At the DFT-PBEsol level, the (100) surface of Pt4BaSi4 [I4/m, tetragonal] (d_slab = 8.4 Å) shows an electron work function of 4.26 eV.